DFT results

r2SCAN predicts that an O atom (neighbours In at 2.05 Å (which has 4 O), In at 2.07 Å (5 O), In at 2.12 Å (5 O); 2.22 Å from the defect) at an O vacancy (charge +2; the missing O was bonded to 2 In and 2 Ga; nearest metals In at 2.2 Å, In at 2.5 Å, Ga at 2.5 Å, Ga at 2.6 Å and In at 3.0 Å) in amorphous mixed oxide of indium, gallium and zinc in the atomic proportions 2:1:1 (remark: not checked against measurements; a learned potential made the glass; includes a lasting rearrangement of the glass; without the cell's charged background, about 0.2 eV higher per unit of positive charge; with the core hole its sign may differ) has an initial-state O 1s core-level shift (CLS) from the mean O binding energy in the defect-free film of 0.17 eV and an O 1s BE shift (initial state only, same atom, defective minus pristine) of 0.58 eV.
r2SCAN gives an O atom (bonded to 1 In and 3 Zn; 3.80 Å from the defect) at interstitial H (charge -1; as a hydroxyl; nearest metals Ga at 2.4 Å, In at 2.5 Å, Zn at 2.6 Å, In at 2.7 Å and Zn at 2.7 Å) in amorphous InGaZnO4 (cooled at 270 K/ps) (remark: not checked against measurements; a learned potential made the glass; it may ionize in a larger cell; metals trap two of the electrons, and in HSE06 such forms are almost never as stable as charge +1; includes a lasting rearrangement of the glass; without the cell's charged background, about 0.2 eV higher per unit of positive charge; with the core hole its sign may differ) an initial-state O 1s core-level shift (CLS) from the mean O binding energy in the defect-free film of 0.01 eV and an O 1s BE shift (initial state only, same atom, defective minus pristine) of 0.06 eV.
r2SCAN gives an O atom (bonded to 1 In, 1 Ga and 2 Zn; 2.63 Å from the defect) at an O vacancy (charge +2; the missing O was bonded to 1 In, 2 Ga and 1 Zn; nearest metals Zn at 2.3 Å, In at 2.6 Å, Ga at 2.8 Å, Ga at 2.9 Å and Ga at 3.1 Å) in amorphous mixed oxide of indium, gallium and zinc in the atomic proportions 1:3:6 (remark: not checked against measurements; a learned potential made the glass; without the cell's charged background, about 0.2 eV higher per unit of positive charge; with the core hole its sign may differ) an initial-state O 1s core-level shift (CLS) from the mean O binding energy in the defect-free film of 0.23 eV and an O 1s BE shift (initial state only, same atom, defective minus pristine) of 0.37 eV.
r2SCAN predicts that an O atom (bonded to 3 Ga; 2.98 Å from the defect) at an O vacancy (charge +2; the missing O was bonded to 2 Ga; nearest metals Ga at 2.4 Å, Ga at 2.7 Å, Ga at 3.0 Å, Ga at 3.3 Å and Ga at 3.5 Å) in a-Ga2O3 (remark: not checked against measurements; a learned potential made the glass; without the cell's charged background, about 0.2 eV higher per unit of positive charge; with the core hole its sign may differ) has an initial-state O 1s core-level shift (CLS) from the mean O binding energy in the defect-free film of 0.14 eV and an O 1s BE shift (initial state only, same atom, defective minus pristine) of 0.34 eV.
r2SCAN predicts that an O atom (bonded to 2 In and 1 Zn; 2.40 Å from the defect) at interstitial H (charge -1; as H on metal; nearest metals In at 1.9 Å, In at 2.2 Å, In at 2.5 Å, In at 2.6 Å and Zn at 3.2 Å) in amorphous mixed oxide of indium, gallium and zinc in the atomic proportions 4:1:1 (remark: not checked against measurements; a learned potential made the glass; usually not the lowest form at this charge; includes a lasting rearrangement of the glass; without the cell's charged background, about 0.2 eV higher per unit of positive charge; with the core hole its sign may differ) has an initial-state O 1s core-level shift (CLS) from the mean O binding energy in the defect-free film of -0.38 eV and an O 1s BE shift (initial state only, same atom, defective minus pristine) of -0.26 eV.
r2SCAN gives an O atom (bonded to 3 Ga; 3.45 Å from the defect) at interstitial H (charge -1; as a hydroxyl; nearest metals Ga at 2.6 Å, Zn at 2.7 Å, Ga at 3.1 Å, Ga at 3.2 Å and Ga at 3.3 Å) in a-Ga-Zn-O (cation ratio Ga:Zn = 5:1) (remark: not checked against measurements; a learned potential made the glass; metals trap two of the electrons, and in HSE06 such forms are almost never as stable as charge +1; includes a lasting rearrangement of the glass; without the cell's charged background, about 0.2 eV higher per unit of positive charge; with the core hole its sign may differ) an initial-state O 1s core-level shift (CLS) from the mean O binding energy in the defect-free film of 0.34 eV and an O 1s BE shift (initial state only, same atom, defective minus pristine) of -0.08 eV.
r2SCAN predicts that an O atom (bonded to 1 Ga and 3 Zn; 3.90 Å from the defect) at interstitial H (charge -1; as H on metal; nearest metals Zn at 1.6 Å, Zn at 1.8 Å, Ga at 2.8 Å, Ga at 2.9 Å and Ga at 3.1 Å) in amorphous Ga-Zn oxide (Ga:Zn = 1:2) (remark: not checked against measurements; a learned potential made the glass; usually not the lowest form at this charge; without the cell's charged background, about 0.2 eV higher per unit of positive charge; with the core hole its sign may differ) has an initial-state O 1s core-level shift (CLS) from the mean O binding energy in the defect-free film of 0.12 eV and an O 1s BE shift (initial state only, same atom, defective minus pristine) of -0.12 eV.
r2SCAN predicts that an O atom (bonded to 4 In; 2.96 Å from the defect) at interstitial H (charge -1; as H on metal; nearest metals In at 1.7 Å, In at 2.0 Å, In at 3.0 Å, In at 3.1 Å and In at 3.1 Å) in a-In2O3 (remark: not checked against measurements; a learned potential made the glass; usually not the lowest form at this charge; includes a lasting rearrangement of the glass; without the cell's charged background, about 0.2 eV higher per unit of positive charge; with the core hole its sign may differ) has an initial-state O 1s core-level shift (CLS) from the mean O binding energy in the defect-free film of 0.06 eV and an O 1s BE shift (initial state only, same atom, defective minus pristine) of -0.16 eV.
r2SCAN gives an O atom (bonded to 2 In and 2 Zn; 3.20 Å from the defect) at an O vacancy holding two H (charge +2; as one H on metal and a hydroxyl; the missing O was bonded to 2 In and 2 Zn; nearest metals In at 2.0 Å, Zn at 2.5 Å, In at 2.8 Å, Zn at 3.1 Å and Zn at 3.5 Å) in amorphous mixed oxide of indium, gallium and zinc in the atomic proportions 1:1:2 (remark: not checked against measurements; a learned potential made the glass; without the cell's charged background, about 0.2 eV higher per unit of positive charge; with the core hole its sign may differ) an initial-state O 1s core-level shift (CLS) from the mean O binding energy in the defect-free film of 0.29 eV and an O 1s BE shift (initial state only, same atom, defective minus pristine) of 0.10 eV.
r2SCAN gives an O atom (bonded to 1 In, 1 Ga and 1 Zn; 3.23 Å from the defect) at interstitial H (charge +1; as a hydroxyl; nearest metals Ga at 2.3 Å, Ga at 2.5 Å, Ga at 2.6 Å, In at 2.7 Å and In at 3.5 Å) in amorphous mixed oxide of indium, gallium and zinc in the atomic proportions 2:2:1 (remark: not checked against measurements; a learned potential made the glass; includes a lasting rearrangement of the glass; without the cell's charged background, about 0.2 eV higher per unit of positive charge; with the core hole its sign may differ) an initial-state O 1s core-level shift (CLS) from the mean O binding energy in the defect-free film of -0.41 eV and an O 1s BE shift (initial state only, same atom, defective minus pristine) of 0.02 eV.
r2SCAN predicts that an O atom (bonded to 3 In; 2.51 Å from the defect) (the higher in shift of 2 such) at an O vacancy holding two H (charge 0; as two H on metals; the missing O was bonded to 3 In; nearest metals In at 1.7 Å, In at 2.3 Å, In at 2.3 Å, In at 3.1 Å and In at 3.6 Å) in amorphous mixed oxide of indium, gallium and zinc in the atomic proportions 10:1:1 (remark: not checked against measurements; a learned potential made the glass; with the core hole its sign may differ) has an initial-state O 1s core-level shift (CLS) from the mean O binding energy in the defect-free film of -0.02 eV and an O 1s BE shift (initial state only, same atom, defective minus pristine) of -0.28 eV.
r2SCAN gives an O atom (bonded to 2 In and 2 Zn; 2.94 Å from the defect) at interstitial H (charge -1; as a hydroxyl; nearest metals In at 2.3 Å, In at 2.5 Å, Zn at 2.5 Å, In at 2.6 Å and In at 2.8 Å) in amorphous mixed oxide of indium, gallium and zinc in the atomic proportions 4:2:3 (remark: not checked against measurements; a learned potential made the glass; metals trap two of the electrons, and in HSE06 such forms are almost never as stable as charge +1; without the cell's charged background, about 0.2 eV higher per unit of positive charge; with the core hole its sign may differ) an initial-state O 1s core-level shift (CLS) from the mean O binding energy in the defect-free film of 0.09 eV and an O 1s BE shift (initial state only, same atom, defective minus pristine) of -0.08 eV.
r2SCAN gives an O atom (bonded to 1 In and 3 Zn; 3.60 Å from the defect) at an O vacancy holding one H (charge -1; as H on metal; the missing O was bonded to 1 In and 3 Zn; nearest metals Zn at 1.5 Å, Zn at 2.0 Å, Zn at 2.1 Å, In at 2.1 Å and In at 3.5 Å) in amorphous In-Zn oxide (In:Zn = 1:3) (remark: not checked against measurements; a learned potential made the glass; it may ionize in a larger cell; metals trap two of the electrons, and in HSE06 such forms are almost never as stable as charge +1; without the cell's charged background, about 0.2 eV higher per unit of positive charge; with the core hole its sign may differ) an initial-state O 1s core-level shift (CLS) from the mean O binding energy in the defect-free film of 0.14 eV and an O 1s BE shift (initial state only, same atom, defective minus pristine) of 0.04 eV.
r2SCAN gives an O atom (bonded to 3 Ga and 1 Zn; 3.90 Å from the defect) at interstitial H (charge -1; as a hydroxyl; nearest metals Zn at 2.3 Å, Ga at 2.4 Å, Zn at 2.9 Å, In at 2.9 Å and Ga at 3.0 Å) in amorphous mixed oxide of indium, gallium and zinc in the atomic proportions 1:2:1 (remark: not checked against measurements; a learned potential made the glass; metals trap two of the electrons, and in HSE06 such forms are almost never as stable as charge +1; includes a lasting rearrangement of the glass; without the cell's charged background, about 0.2 eV higher per unit of positive charge; with the core hole its sign may differ) an initial-state O 1s core-level shift (CLS) from the mean O binding energy in the defect-free film of -0.51 eV and an O 1s BE shift (initial state only, same atom, defective minus pristine) of 0.04 eV.
r2SCAN gives an O atom (bonded to 1 In, 2 Ga and 1 Zn; 3.51 Å from the defect) at an O vacancy holding two H (charge +2; as one H on metal and a hydroxyl; the missing O was bonded to 2 In and 1 Ga; nearest metals In at 2.1 Å, In at 2.4 Å, Ga at 2.4 Å, Ga at 3.2 Å and Zn at 3.5 Å) in amorphous mixed oxide of indium, gallium and zinc in the atomic proportions 3:1:2 (remark: not checked against measurements; a learned potential made the glass; without the cell's charged background, about 0.2 eV higher per unit of positive charge; with the core hole its sign may differ) an initial-state O 1s core-level shift (CLS) from the mean O binding energy in the defect-free film of 0.64 eV and an O 1s BE shift (initial state only, same atom, defective minus pristine) of 0.03 eV.
r2SCAN predicts that an O atom (bonded to 1 In and 3 Zn; 3.59 Å from the defect) at an O vacancy (charge +2; the missing O was bonded to 1 In, 1 Ga and 2 Zn; nearest metals Zn at 2.1 Å, Zn at 2.2 Å, In at 2.4 Å, Ga at 2.5 Å and In at 3.0 Å) in amorphous mixed oxide of indium, gallium and zinc in the atomic proportions 2:1:3 (remark: not checked against measurements; a learned potential made the glass; without the cell's charged background, about 0.2 eV higher per unit of positive charge; with the core hole its sign may differ) has an initial-state O 1s core-level shift (CLS) from the mean O binding energy in the defect-free film of 0.17 eV and an O 1s BE shift (initial state only, same atom, defective minus pristine) of 0.03 eV.